clean TiN(100) surface, reaction [CH3O3S]* + MoO2Cl2 → Cl* + [CH3O3S]MoO2Cl* at a full inhibitor layer of methanesulfonic acid (bound by MeSO3H → CH3SO3* + ½ H2; 5.6 per nm²), 1.78 nm² surface unit cell, gas-phase pressure of 10 Pa by transition-state theory on r²SCAN+rVV10 (remark: not checked against measurements; from a constrained structure, not a true saddle; with estimated vibrations) => decadic logarithm of the reaction probability per incident molecule at 400 °C -36.6